[rSCAN] half-Heusler NiMgSb (No. 216): electronic DOS in a window of about ±0.4 eV centered on the Fermi energy = 0.462 states/eV per atom